DFT results

* V3Ru2Fe2 [R-3m]: DFT (PBEsol) electronic DOS in a window of about ±0.2 eV centered on the Fermi energy 1.130 states/eV per atom, DOS spin polarization near E_F 5.02 %, VRH shear modulus G 89.49 GPa, VRH Young's modulus 234.8 GPa, C11 365.9 GPa, C12 167.7 GPa
* AgHfZn, (100) film, about 8 Å thick (on the ordered crystal's own axes), with Au for the outermost Ag: vdW-DF electronic DOS in a window of about ±0.2 eV centered on the Fermi energy 0.837 states/eV per atom